DFT results

When UAuGa in P63/mmc is calculated with HSE06, the density of states within about 0.2 eV of the Fermi level is 0.357 states/eV per atom, the spin polarisation near the Fermi level is 4.08 % and the largest spin moment on one atom is 2.579 μB.

We ran TASK on MnBiO3 (manganese bismuth oxide) in Pm-3m, no. 221 and found that its density of states within about 0.2 eV of the Fermi level is 0.108 states/eV per atom, its spin polarisation near the Fermi level is 83.62 % and its largest spin moment on one atom is 3.810 μB. As measured, MnBiO3 (monoclinic perovskite, C2) has an ordered moment of 3.2 μB (for Mn, 20 K, neutron powder diffraction).

We ran r2SCAN on Pd4Au5 intermetallic in I4/mmm, no. 139 and found that its density of states within about 0.2 eV of the Fermi level is 0.468 states/eV per atom.

When HfMg2O6Sb in R3, no. 146 is calculated with PBEsol (remark: doubtful: the average over energy may be far from the value at the Fermi level itself, and can even change the other way), the density of states within about 0.2 eV of the Fermi level is 0.424 states/eV per atom.

When SmZn2Ge2 (samarium zinc germanide) in I4/mmm, no. 139 is calculated with TM, the density of states within about 0.2 eV of the Fermi level is 1.362 states/eV per atom, the spin polarisation near the Fermi level is 68.80 % and the largest spin moment on one atom is 5.407 μB.

We ran r2SCAN on Mn2Hf3Si4 (manganese hafnium silicide) in C2/m, no. 12 (+0.75% (001) biaxial strain) and found that its density of states within about 0.2 eV of the Fermi level is 0.485 states/eV per atom, its energy relative to the unstrained cell is 1.850 meV/atom and its mean in-plane stress, positive in tension is 2.635 GPa.

We ran r2SCAN+rVV10 on 1T-niobium diselenide and found that its density of states within about 0.2 eV of the Fermi level is 0.596 states/eV per atom and its mean Fermi velocity is 4.580 10⁵ m/s.

When Ba2Cu4Sn3Bi intermetallic in P-4m2, no. 115 is calculated with r2SCAN+SOC (remark: doubtful), the density of states within about 0.2 eV of the Fermi level is 0.510 states/eV per atom.

When Ca5PdCu4 intermetallic in P4/mmm, no. 123 is calculated with LDA, the density of states within about 0.2 eV of the Fermi level is 0.604 states/eV per atom.

When Ru9Al intermetallic in P-6m2, no. 187 (under biaxial strain of -1.5% in the (11-20) plane, other dimensions fixed) is calculated with PBEsol, the density of states within about 0.2 eV of the Fermi level is 0.740 states/eV per atom, the energy relative to the unstrained cell is 15.48 meV/atom and the mean in-plane stress, positive in tension is -12.56 GPa.

When Pt2NiAg3 intermetallic in C2/m, no. 12 is calculated with LDA, the density of states within about 0.2 eV of the Fermi level is 0.643 states/eV per atom.

We ran PBEsol on Ta3Ir2PdGaAlIn in Pm (+0.75% uniaxial strain along [001]) and found that its density of states within about 0.2 eV of the Fermi level is 0.450 states/eV per atom, its energy relative to the unstrained cell is 0.529 meV/atom and its uniaxial stress, positive in tension is 1.638 GPa.